Simulation summary

At the r²SCAN level, an O atom (bonded to 2 Ga and 1 Zn at 1.81 to 2.08 Å) in In-Ga-Zn oxide (amorphous, 2:2:1 metal atomic ratio) (defect-free, quenched sample 6) (remark: such values missed their lab check; a learned potential made the glass) shows a ¹⁷O quadrupole coupling constant (C_Q) of 4.90 MHz and an electric-field-gradient (EFG) asymmetry η of 0.16. According to LAK on r²SCAN geometries, an O atom (bonded to 1 Ga and 2 Zn; 2.56 Å from the defect) at an O vacancy (charge +2; the missing O was bonded to 1 Ga and 2 Zn; nearest metals Zn at 2.2 Å, Ga at 2.3 Å, Zn at 2.5 Å, Zn at 3.1 Å and Ga at 3.7 Å) in underdense amorphous InGaZnO$_{4}$ of density 5.53 g/cm³ (remark: such values missed their lab check; a learned potential made the glass) has a ¹⁷O quadrupole coupling constant (C_Q) of 4.26 MHz. At the r²SCAN level, an O atom (bonded to 2 In and 2 Zn; to 2 In and 1 Zn without the defect; 2.73 Å from the defect) at interstitial H (charge -1; as H on metal; nearest metals Zn at 1.6 Å, In at 1.9 Å, In at 2.4 Å, In at 3.1 Å and In at 3.2 Å) in In-Ga-Zn oxide (amorphous, 4:2:3 metal atomic ratio) (remark: such values missed their lab check; a learned potential made the glass; usually not the lowest form at this charge; includes a lasting rearrangement of the glass) shows a ¹⁷O quadrupole coupling constant (C_Q) of 1.94 MHz and an electric-field-gradient (EFG) asymmetry η of 0.55. At the r²SCAN level, an O atom (bonded to 4 In; 2.49 Å from the defect) at interstitial H (charge -1; as H on metal; nearest metals In at 1.8 Å, In at 1.9 Å, Ga at 3.1 Å, In at 3.2 Å and In at 3.4 Å) in amorphous In-Ga oxide (In:Ga = 3:1) (remark: such values missed their lab check; a learned potential made the glass; usually not the lowest form at this charge; includes a lasting rearrangement of the glass) shows a ¹⁷O quadrupole coupling constant (C_Q) of -2.98 MHz and an electric-field-gradient (EFG) asymmetry η of 0.31. According to HSE06 on r²SCAN geometries, an O atom (bonded to 2 Ga and 1 Zn; 3.34 Å from the defect) at interstitial H (charge -1; as a hydroxyl; nearest metals Zn at 2.4 Å, Zn at 2.5 Å, Ga at 2.8 Å, Ga at 2.9 Å and Zn at 2.9 Å) in In-Ga-Zn oxide (amorphous, 1:3:6 metal atomic ratio) (remark: such values missed their lab check; a learned potential made the glass; it may ionize in a larger cell; metals trap two of the electrons, and in HSE06 such forms are almost never as stable as charge +1) has a ¹⁷O quadrupole coupling constant (C_Q) of 4.94 MHz. At the LAK on r²SCAN geometries level, an O atom (bonded to 1 In and 3 Zn; 3.93 Å from the defect) at interstitial H (charge -1; as H on metal; nearest metals Zn at 1.6 Å, Zn at 2.0 Å, Zn at 2.5 Å, Zn at 2.7 Å and Zn at 3.1 Å) in In-Ga-Zn oxide (amorphous, 1:1:4 metal atomic ratio) (remark: such values missed their lab check; a learned potential made the glass; usually not the lowest form at this charge) shows a ¹⁷O quadrupole coupling constant (C_Q) of 2.00 MHz. According to r²SCAN, an O atom (bonded to 1 In and 2 Zn; 3.07 Å from the defect) at an O vacancy holding one H (charge -1; as H on metal; the missing O was bonded to 3 In; nearest metals In at 2.1 Å, In at 2.1 Å, In at 2.2 Å, Ga at 3.3 Å and In at 3.3 Å) in amorphous In-Ga-Zn oxide (In:Ga:Zn = 2:1:2) (remark: such values missed their lab check; a learned potential made the glass; metals trap two of the electrons, and in HSE06 such forms are almost never as stable as charge +1) has a ¹⁷O quadrupole coupling constant (C_Q) of 3.80 MHz and an electric-field-gradient (EFG) asymmetry η of 0.53. According to r²SCAN, an O atom (bonded to 3 In; 3.10 Å from the defect) at an O vacancy (charge +2; the missing O was bonded to 2 In and 1 Zn; nearest metals In at 2.5 Å, In at 2.5 Å, Zn at 2.6 Å, Ga at 2.7 Å and Ga at 3.4 Å) in amorphous In-Ga-Zn oxide (In:Ga:Zn = 2:1:1) (remark: such values missed their lab check; a learned potential made the glass) has a ¹⁷O quadrupole coupling constant (C_Q) of 4.70 MHz and an electric-field-gradient (EFG) asymmetry η of 0.58. According to HSE06 on r²SCAN geometries, an O atom (bonded to 1 In and 2 Ga at 1.85 to 2.28 Å) in amorphous In-Ga-Zn oxide (In:Ga:Zn = 1:2:1) (defect-free, quenched sample 3) (remark: such values missed their lab check; a learned potential made the glass) has a ¹⁷O quadrupole coupling constant (C_Q) of -3.17 MHz. At the r²SCAN level, an O atom (bonded to 3 Ga; 3.86 Å from the defect) at an O vacancy (charge 0; the missing O was bonded to 4 Ga; nearest metals Ga at 1.4 Å, Ga at 2.0 Å, Ga at 2.1 Å, Ga at 2.2 Å and Ga at 3.4 Å) in Ga$_{2}$O$_{3}$ in the amorphous phase (remark: such values missed their lab check; a learned potential made the glass) shows a ¹⁷O quadrupole coupling constant (C_Q) of 5.36 MHz and an electric-field-gradient (EFG) asymmetry η of 0.38. At the LAK on r²SCAN geometries level, an O atom (bonded to 3 Ga at 1.84 to 2.01 Å) in a-GaZnO (Ga:Zn = 1:1) (defect-free, quenched sample 2) (remark: such values missed their lab check; a learned potential made the glass) shows a ¹⁷O quadrupole coupling constant (C_Q) of 5.66 MHz. At the LAK on r²SCAN geometries level, an O atom (bonded to 2 Ga and 1 Zn; 3.38 Å from the defect) at an O vacancy (charge 0; the missing O was bonded to 3 Ga; nearest metals Ga at 1.5 Å, Ga at 1.9 Å, Ga at 2.5 Å, Ga at 3.1 Å and Ga at 3.5 Å) in a-GaZnO (Ga:Zn = 5:1) (remark: such values missed their lab check; a learned potential made the glass) shows a ¹⁷O quadrupole coupling constant (C_Q) of 5.09 MHz. At the LAK on r²SCAN geometries level, an O atom (bonded to 3 In; to 2 In and 1 Zn without the defect; 2.57 Å from the defect) at interstitial H (charge -1; as H on metal; nearest metals Zn at 1.6 Å, In at 2.1 Å, Zn at 2.6 Å, Zn at 2.7 Å and Zn at 3.1 Å) in In-Ga-Zn oxide (amorphous, 3:1:2 metal atomic ratio) (remark: such values missed their lab check; a learned potential made the glass; usually not the lowest form at this charge) shows a ¹⁷O quadrupole coupling constant (C_Q) of 4.64 MHz. According to r²SCAN with semicore states, an O atom (bonded to 3 In at 2.08 to 2.11 Å) in a-InGaO (In:Ga = 2:1) (defect-free, quenched sample 2) (remark: such values missed their lab check; a learned potential made the glass) has a ¹⁷O quadrupole coupling constant (C_Q) of 4.18 MHz. At the HSE06 on r²SCAN geometries level, an O atom (bonded to 1 In and 2 Zn at 1.84 to 2.09 Å) in In-Ga-Zn oxide (amorphous, 2:1:3 metal atomic ratio) (defect-free, quenched sample 2) (remark: such values missed their lab check; a learned potential made the glass) shows a ¹⁷O quadrupole coupling constant (C_Q) of 5.77 MHz. At the LAK on r²SCAN geometries level, an O atom (neighbours Zn at 1.86 Å (which has 3 O), Zn at 2.03 Å (5 O), In at 2.18 Å (6 O), In at 2.22 Å (6 O); 3.01 Å from the defect) at an O vacancy holding one H (charge +1; as H on metal; the missing O was bonded to 1 Ga and 2 Zn; nearest metals Ga at 1.9 Å, Zn at 2.0 Å, Zn at 2.3 Å, In at 3.0 Å and Ga at 3.4 Å) in In-Ga-Zn oxide (amorphous, 5:1:3 metal atomic ratio) (remark: such values missed their lab check; a learned potential made the glass; the sign means little, as η is near 1) shows a ¹⁷O quadrupole coupling constant (C_Q) of -2.75 MHz and an electric-field-gradient (EFG) asymmetry η of 0.94. According to LAK on r²SCAN geometries, an O atom (bonded to 3 In; 3.26 Å from the defect) at an O vacancy holding two H (charge 0; as two H on metals; the missing O was bonded to 3 In and 1 Zn; nearest metals In at 2.1 Å, In at 2.2 Å, Zn at 2.3 Å, In at 3.1 Å and In at 3.2 Å) in In-Ga-Zn oxide (amorphous, 10:1:1 metal atomic ratio) (remark: such values missed their lab check; a learned potential made the glass) has a ¹⁷O quadrupole coupling constant (C_Q) of 3.42 MHz. According to LAK on r²SCAN geometries, an O atom (bonded to 2 In, 1 Ga and 1 Zn; 3.16 Å from the defect) at interstitial H (charge -1; as a hydroxyl; nearest metals Zn at 2.5 Å, Ga at 2.5 Å, Zn at 2.5 Å, In at 2.6 Å and In at 2.8 Å) in In-Ga-Zn oxide (amorphous, 3:1:1 metal atomic ratio) (remark: such values missed their lab check; a learned potential made the glass; it may ionize in a larger cell; metals trap two of the electrons, and in HSE06 such forms are almost never as stable as charge +1; includes a lasting rearrangement of the glass) has a ¹⁷O quadrupole coupling constant (C_Q) of 1.46 MHz. According to r²SCAN, an O atom (bonded to 1 In and 3 Zn; 3.04 Å from the defect) at an O vacancy holding two H (charge +2; as one H on metal and a hydroxyl; the missing O was bonded to 1 In, 1 Ga and 1 Zn; nearest metals Zn at 1.7 Å, Ga at 2.0 Å, In at 2.8 Å, Zn at 3.3 Å and Zn at 3.3 Å) in In-Ga-Zn oxide (amorphous, 5:1:6 metal atomic ratio) (remark: such values missed their lab check; a learned potential made the glass) has a ¹⁷O quadrupole coupling constant (C_Q) of 1.27 MHz and an electric-field-gradient (EFG) asymmetry η of 0.47. At the r²SCAN level, an O atom (bonded to 1 Ga and 2 Zn; 3.40 Å from the defect) at an O vacancy (charge +2; the missing O was bonded to 2 In and 2 Zn; nearest metals Zn at 2.0 Å, In at 2.4 Å, In at 2.4 Å, Zn at 3.0 Å and Ga at 3.4 Å) in amorphous In-Ga-Zn oxide (In:Ga:Zn = 1:1:2) (remark: such values missed their lab check; a learned potential made the glass; includes a lasting rearrangement of the glass) shows a ¹⁷O quadrupole coupling constant (C_Q) of -4.17 MHz and an electric-field-gradient (EFG) asymmetry η of 0.60. At the LAK on r²SCAN geometries level, an O atom (bonded to 1 In and 3 Zn; 2.73 Å from the defect) at interstitial H (charge -1; as H on metal; nearest metals Zn at 1.6 Å, Zn at 1.7 Å, Zn at 2.7 Å, Zn at 2.7 Å and Zn at 2.8 Å) in a-InZnO (In:Zn = 1:5) (remark: such values missed their lab check; a learned potential made the glass; usually not the lowest form at this charge) shows a ¹⁷O quadrupole coupling constant (C_Q) of -1.59 MHz. According to LAK on r²SCAN geometries, an O atom (bonded to 1 In, 1 Ga and 2 Zn; 3.34 Å from the defect) at an O vacancy (charge +2; the missing O was bonded to 2 In and 1 Zn; nearest metals In at 2.2 Å, In at 2.5 Å, Zn at 2.7 Å, Ga at 3.4 Å and Ga at 3.5 Å) in amorphous In-Ga-Zn oxide (In:Ga:Zn = 1:3:2) (remark: such values missed their lab check; a learned potential made the glass; includes a lasting rearrangement of the glass; the sign means little, as η is near 1) has a ¹⁷O quadrupole coupling constant (C_Q) of -1.73 MHz. According to r²SCAN, an O atom (bonded to 2 Ga and 2 Zn at 1.86 to 2.15 Å) in amorphous Ga-Zn oxide (Ga:Zn = 1:2) (defect-free, quenched sample 1) (remark: such values missed their lab check; a learned potential made the glass; the sign means little, as η is near 1) has a ¹⁷O quadrupole coupling constant (C_Q) of -2.05 MHz and an electric-field-gradient (EFG) asymmetry η of 0.90. According to LAK on r²SCAN geometries, an O atom (bonded to 3 In and 1 Zn; 3.51 Å from the defect) at interstitial H (charge +1; as a hydroxyl; nearest metals Zn at 2.6 Å, In at 2.7 Å, Zn at 2.8 Å, In at 2.9 Å and In at 3.2 Å) in a-InZnO (In:Zn = 5:1) (remark: such values missed their lab check; a learned potential made the glass) has a ¹⁷O quadrupole coupling constant (C_Q) of -1.76 MHz. At the HSE06 on r²SCAN geometries level, an O atom (bonded to 1 In and 2 Ga; 2.36 Å from the defect) at interstitial H (charge +1; as a hydroxyl; nearest metals In at 2.4 Å, Ga at 2.5 Å, In at 2.6 Å, Ga at 3.0 Å and Ga at 3.4 Å) in amorphous In-Ga oxide (In:Ga = 1:5) (remark: such values missed their lab check; a learned potential made the glass) shows a ¹⁷O quadrupole coupling constant (C_Q) of 5.68 MHz. According to LAK on r²SCAN geometries, an O atom (bonded to 3 Ga; 2.61 Å from the defect) at interstitial H (charge -1; as H on metal; nearest metals Ga at 1.6 Å, Ga at 2.5 Å, In at 2.7 Å, Ga at 2.9 Å and Ga at 3.4 Å) in In-Ga-Zn oxide (amorphous, 1:4:1 metal atomic ratio) (remark: such values missed their lab check; a learned potential made the glass; usually not the lowest form at this charge) has a ¹⁷O quadrupole coupling constant (C_Q) of -3.69 MHz. At the HSE06 on r²SCAN geometries level, an O atom (bonded to 2 In and 1 Zn at 2.02 to 2.22 Å) in a-InZnO (In:Zn = 1:1) (defect-free, quenched sample 3) (remark: such values missed their lab check; a learned potential made the glass) shows a ¹⁷O quadrupole coupling constant (C_Q) of 2.38 MHz. At the r²SCAN with semicore states level, an O atom (bonded to 3 Ga at 1.86 to 1.91 Å) (the lower in coupling of 2 such) in amorphous Ga-Zn oxide (Ga:Zn = 2:1) (defect-free, quenched sample 2) (remark: such values missed their lab check; a learned potential made the glass) shows a ¹⁷O quadrupole coupling constant (C_Q) of 5.30 MHz. According to LAK on r²SCAN geometries, an O atom (bonded to 2 In and 1 Ga; 2.65 Å from the defect) at an O vacancy holding one H (charge -1; as H on metal; the missing O was bonded to 3 In and 1 Ga; nearest metals In at 2.0 Å, Ga at 2.1 Å, In at 2.2 Å, In at 2.4 Å and Ga at 3.2 Å) in a-InGaO (In:Ga = 1:1) (remark: such values missed their lab check; a learned potential made the glass; it may ionize in a larger cell; metals trap two of the electrons, and in HSE06 such forms are almost never as stable as charge +1) has a ¹⁷O quadrupole coupling constant (C_Q) of 4.32 MHz. At the LAK on r²SCAN geometries level, an O atom (bonded to 2 In and 2 Ga at 2.00 to 2.24 Å) in In-Ga-Zn oxide (amorphous, 4:1:1 metal atomic ratio) (defect-free, quenched sample 2) (remark: such values missed their lab check; a learned potential made the glass) shows a ¹⁷O quadrupole coupling constant (C_Q) of 2.30 MHz.